Computed values

orthorhombic SrSnO$_{3}$ (Imma), O vacancy ($\mathrm{V_{O}}$), 8g (0.25, 0.04, 0.25) by r²SCAN with HSE06 band edges (remark: further charges may be stable; The perfect crystal gains by a distortion that a defect or a carrier set off in another calculation, so it is probably unstable at 0 K, and these numbers are for the undistorted form) -> unpaired electron number in the q = +2 state 0.00, unpaired electron number in the q = +1 state 1, unpaired electron number in the q = 0 state 0.00
tetragonal SrS$_{3}$ (P-42$_{1}$m), Br incorporated on the S sublattice ($\mathrm{Br_{S}}$), Wyckoff position 4e at (0.18, 0.68, 0.47) by r²SCAN with HSE06 band edges -> unpaired electron number in the q = +1 state 0.00, unpaired electron number in the q = 0 state 1, unpaired electron number in the q = -1 state 0.00